First-principles data

[DD-PBE0 on HSE06 geometries] rutile (TiO2), Al dopant on a Ti site (Al_Ti), charge 0, spin 1/2, about C1 symmetry, nucleus: O with 2 Ti at 1.89 to 1.98 Å and 1 Al at 1.94 Å, 2.69 Å from the atom with the most spin: isotropic ¹⁷O hyperfine coupling a = -5.21 MHz, axial ¹⁷O hyperfine coupling b (A∥ = a + 2b) = -5.69 MHz, quadrupole coupling eQVzz/h of ¹⁷O = -1.86 MHz, net spin on the atom (in its Voronoi cell) = 0.033 electrons
[r2SCAN on r2SCAN+rVV10 geometries] clean (110) surface of GaAs, N atom (bonded to 2 C, and to Ga of the surface) of intact adsorbed pyridine, areal coverage of 0.74 per square nanometer (remark: less sure, as electrons probably drifted into a level that the hole pulls down): Bader charge of N (with the core hole, counting its charge) = -1.25 e, adsorbate's gain of Bader electrons with the core hole (which overstates the charge transfer) = 0.46